1. amorphous GeSe2, one triplet O2 molecule: transition-state theory on rev-vdW-DF2 on r²SCAN+rVV10 geometries (remark: not checked against measurements; a learned potential made the glass; the search can miss sites where the gas takes an electron or reacts; uncertain by an order of magnitude or more; a real film may be far more permeable; in some cells the top is approximate, as no saddle converged) log10 P (P in mol m⁻¹ s⁻¹ Pa⁻¹, dilute gas, 25 °C, median of 5 cells) -22.5, log10 P (P in mol m⁻¹ s⁻¹ Pa⁻¹, dilute gas, 200 °C, median of 5 cells) -19.6, log10 P (P in mol m⁻¹ s⁻¹ Pa⁻¹, dilute gas, 400 °C, median of 5 cells) -18.0
2. glassy GeS2, one Kr atom, at one cell's bottleneck, in a ring of 12 Ge and 12 S atoms, centred 2.74 Å from the nearest atom of the undisturbed glass, closest contact Kr to S 3.21 Å: transition-state theory on r²SCAN+rVV10 (remark: not checked against measurements; a learned potential made the glass; uncertain by an order of magnitude or more; a real film may be far more permeable) log10 P at 25 °C for that cell (dilute-gas permeability P in mol/(m·s·Pa)) -19.7, log10 P at 200 °C for that cell (dilute-gas permeability P in mol/(m·s·Pa)) -17.5, log10 P at 400 °C for that cell (dilute-gas permeability P in mol/(m·s·Pa)) -16.4
3. glassy GeSe, one H2O molecule: transition-state theory on PBE0-D3(BJ) on r²SCAN+rVV10 geometries (remark: not checked against measurements; a learned potential made the glass; uncertain by an order of magnitude or more; a real film may be far more permeable; in some cells a lower path may be missing, or what the saddle joins is unconfirmed, or the barrier is only a lower bound for its path) log10 P (P in mol m⁻¹ s⁻¹ Pa⁻¹, dilute gas, 200 °C, median of 5 cells) -23.8, log10 P (P in mol m⁻¹ s⁻¹ Pa⁻¹, dilute gas, 400 °C, median of 5 cells) -21.5
4. normal-density amorphous SiO2 generated by bond switching, one HCl molecule, at one cell's bottleneck, in a ring of 9 Si and 9 O atoms, centred 1.92 Å from the nearest atom of the undisturbed glass, closest contact H to O 2.20 Å: transition-state theory on r²SCAN+rVV10 (remark: not checked against measurements; the glass is a bond-switching model; uncertain by an order of magnitude or more; a real film may be far more permeable) log10 P at 200 °C for that cell (dilute-gas permeability P in mol/(m·s·Pa)) -29.9, log10 P at 400 °C for that cell (dilute-gas permeability P in mol/(m·s·Pa)) -25.5, log10 P at 900 °C for that cell (dilute-gas permeability P in mol/(m·s·Pa)) -20.9
5. glassy TiSi2O6, one NO molecule, at one cell's bottleneck, in a ring of 3 Ti, 4 Si and 7 O atoms, centred 1.97 Å from the nearest atom of the undisturbed glass, closest contact N to O 2.40 Å: transition-state theory on r²SCAN+rVV10 (remark: not checked against measurements; a learned potential made the glass; the search can miss sites where the gas takes an electron or reacts; may hold only below about 10^5 Pa; uncertain by an order of magnitude or more; a real film may be far more permeable) log10 P at 25 °C for that cell (dilute-gas permeability P in mol/(m·s·Pa)) -25.4